First-principles data

We ran RPBE//r²SCAN+rVV10 on the reaction HF(g) → HF(surface, split or whole) on GaN(10-10) with all top-layer Ga capped by one F and all top-layer N by one H, plus 4.1 adsorbed HF per nm² (surface unit cell of 0.99 nm²) (remark: not checked against measurements; a rebuilt layer, which a real surface needn't reach) and found that its average reaction energy from zero to this coverage is -0.28 eV and its ΔE$_{r}$ averaged over the coverage interval starting at 2.0 nm⁻² and ending at this coverage is -0.37 eV.